Within r2SCAN+rVV10, rock salt cesium hydride [Fm-3m] is found to have an Eb (hydrogenic acceptor) of 236.29 meV, an effective acceptor Bohr radius aA of 4.0 Å, an ionisation energy of a hydrogen-like donor of 135.07 meV, a hydrogenic donor radius of 6.7 Å and a static dielectric constant for point-charge screening of 8.1.